Calculated properties

formula & space group & case & method & remark & result \\
\hline
NaSc2BiO6 & R3, rhombohedral & - & PBEsol & without LO-TO splitting & highest optical phonon frequency at Γ 647 cm⁻¹ \\
cubic Al$_4$N$_3$P & P$\bar{4}$3m, No. 215 & at 16 GPa & PET-OMat-S (machine-learned potential) & - & volume per atom 12 Å³ per atom \\
Sc4LiCu & Cmmm & - & LDA & doubtful: it includes the strain energy of another functional's geometry & heat of formation 0.0 eV per atom \\
tetragonal ZnPbP$_2$ & I$\bar{4}$2d, No. 122 & +3% biaxial strain in the (001) plane & vdW-DF2 & - & volume per atom 28 Å³ per atom \\
trigonal In$_5$AlN$_3$P$_3$ & P3m1, No. 156 & +3.6% shear strain between [0001] and [1-100] & r2SCAN & - & calculated band gap 0.0 eV \\
tetragonal Ag$_3$BiS$_4$ & I$\bar{4}$2m, No. 121 & - & PBEsol & - & volume per atom 24 Å³ per atom \\
Ta2Mn3Si & R-3m & - & PBEsol+SOC & - & net magnetic moment μ 0.5 Bohr magnetons per atom \\
tetragonal MgCu$_2$GeO$_4$ & I$\bar{4}$, No. 82 & - & HISS & - & volume per atom 12 Å³ per atom \\
rhombohedral SrCoF$_6$ & R$\bar{3}$m, No. 166 & +0.75% uniaxial strain along [1-100] & PET-OMat-S (machine-learned potential) & - & lowest optical phonon frequency at Γ (imaginary shown as negative) -57.07 cm⁻¹ \\
tetragonal Li$_3$ReO$_4$ & I$\bar{4}$2m, No. 121 & - & HSEsol+SOC & - & volume per atom 11 Å³ per atom \\
CsCl-type rhodium aluminide & - & -1% uniaxial strain along [110] & HSE06 & - & lowest optical phonon frequency at Γ (imaginary shown as negative) 277.4 cm⁻¹ \\
hexagonal W$_5$MoN$_6$ & P$\bar{6}$2m, No. 189 & - & PET-OMat-S (machine-learned potential) & - & heat of formation -0.2 eV per atom \\